{"formula": "Cd2Zn2Se3Te(11-20)", "sg": "R3m", "case": "slab thickness = 8.4 Å", "xc": "HSE06", "surface energy [J m⁻²]": 0.27}
{"formula": "Y2Rh2Au", "sg": "P4/mbm", "xc": "MACE-MPA-0 (machine-learned potential)", "C44 [GPa]": 39.69, "Poisson's ratio (Voigt–Reuss–Hill average)": 0.382, "longitudinal sound speed in the polycrystalline material [km s⁻¹]": 3.888, "S-wave velocity of the polycrystalline material [km s⁻¹]": 1.697, "Debye characteristic temperature from elastic data [K]": 208.2}
{"formula": "MoAlGe", "sg": "Fmm2", "xc": "PET-MAD-S 1.6 (machine-learned potential)", "cell volume per atom [Å³ per atom]": 14.9}
{"formula": "Mg7AgSi4", "sg": "P-1", "case": "pair in the close arrangement", "xc": "HSEsol", "mean density of states in a window of roughly ±0.4 eV centred on EF [states/eV per atom]": 0.223}